r2SCAN+rVV10 predicts that a Cl atom (bonded to 3 Mo of the surface) of reacted SiH3Cl (split into SiH2 (on Mo), H (on Mo) and Cl (on Mo)) on clean Mo(110) surface (areal coverage of 0.89 per square nanometer) (remark: other products may be lower) has a closest Cl–Mo contact distance to the surface of 2.50 Å, a Cl-Mo bond length to surface (max) of 2.58 Å and a height along the surface normal, measured from the adsorbate-free slab's topmost heavy atom of 1.9 Å.